Calculated properties

Task: estimate the r2SCAN+U shifted to the HSE06 gap result for triclinic thallium uranium chloride (Tl3UCl7) (P1, no. 1).
Answer: refractive index n for 589 nm light polarised at 37° to the c axis 1.91, refractive index n at 36° from [100] (λ = 589 nm) 1.92 and index of refraction at 41° to the b-axis for a wavelength of 589 nm 1.95

Q: What does r2SCAN give for orthorhombic Y-Ir-Cu compound Y4IrCu3 (Pmm2, no. 25)?
A: The L* is 78, the a* coordinate in CIELAB color space is 0.00, the CIELAB yellow-blue coordinate b* is 6 and the C* value in CIELAB color space is 6.

Task: estimate the r2SCAN+rVV10 result for monoclinic Cs3OF (P2_1/m, no. 11).
Answer: DOS effective mass m*_DOS (holes) 9.6 m0, effective density of states for holes at T = 300 K 7.4e+20 cm^-3 and energy separation between the two highest valence bands 0.00 eV

Task: estimate the r2SCAN result for rhombohedral La-Pd-Cu compound LaPd2Cu (R-3m, no. 166).
Answer: heat of formation -0.59 eV per atom

Task: estimate the r2SCAN result for tetragonal strontium manganese iridium silicide (SrMnIrSi2) (I-4m2, no. 119).
Answer: Re(ε) at 633 nm 3.9 and imaginary part of the dielectric function at 633 nm 15

Task: estimate the r2SCAN with spin–orbit coupling result for triclinic lithium molybdenum sulfide (LiMoS2) (P-1, no. 2).
Answer: valence-band spin splitting 0.00 meV, valence-band spin-splitting strength αv 0.00 eV Å, spin-splitting energy ΔE (CB) 0.00 meV and coefficient α of the linear-in-k spin splitting in the conduction band 0.00 eV Å

Task: estimate the r2SCAN result for tetragonal Ba-Mg-Zn-Al compound BaMgZn2Al (I4mm, no. 107).
Answer: mean net atomic charge of Ba from Bader analysis 1.17 e, mean net atomic charge of Mg from Bader analysis 1.15 e, mean net atomic charge of Zn from Bader analysis -1.10 e and mean net atomic charge of Al from Bader analysis -0.12 e

Q: What does r2SCAN give for orthorhombic Zr-Rh-Ir-Pt compound ZrRhIrPt (Pmmm, no. 47)?
A: The heat of formation is -0.91 eV per atom.

Task: estimate the r2SCAN result for C15 LuRh2 (Fd-3m, no. 227).
Answer: mean Lu Bader volume 14.1 Å^3 and mean Rh Bader volume 18.4 Å^3

Q: What does r2SCAN give for orthorhombic Zr-Ti compound Zr2Ti (Cmcm, no. 63)?
A: The mean Zr Bader volume is 22.9 Å^3 and the mean Ti Bader volume is 18.7 Å^3.

Task: estimate the r2SCAN result for tetragonal Nb-Ru-Al compound NbRu3Al2 (P4/mmm, no. 123).
Answer: mean net atomic charge of Nb from Bader analysis 1.32 e, mean net atomic charge of Ru from Bader analysis -1.73 e and mean net atomic charge of Al from Bader analysis 1.93 e

Q: What does r2SCAN give for orthorhombic Sr-Y-Mg compound SrYMg6 (Amm2, no. 38)?
A: The EFG tensor eigenvalue Vzz for Sr is -1.77 ×10²¹ V/m², the asymmetry parameter of the electric field gradient at Sr is 0.69, the absolute value of the nuclear quadrupole coupling constant of strontium is 13.0 MHz, the Sr NQR frequency ν_NQR (highest line) is 2.08 MHz, the EFG tensor eigenvalue Vzz for Y is 3.75 ×10²¹ V/m² and the asymmetry parameter of the electric field gradient at Y is 0.49.

Q: What does r2SCAN+rVV10 give for monoclinic zirconium tin chloride (ZrSn2Cl8) (C2/m, no. 12)?
A: The atomic volume is 27.6 A^3/atom.

Q: What does r2SCAN+rVV10 give for rhombohedral sodium lithium calcium chloride (NaLiCa2Cl6) (R3, no. 146)?
A: The electron effective mass m* is 0.49 m0.

Task: estimate the r2SCAN+rVV10 result for La5AsSe4 (I4/mmm).
Answer: bulk elastic modulus 75 GPa

Task: estimate the r2SCAN result for orthorhombic Y-Cu-Ga compound YCu2Ga5 (Immm, no. 71).
Answer: interband contribution to ε2 at 3 eV 17 and interband contribution to ε2 at 5 eV 6.5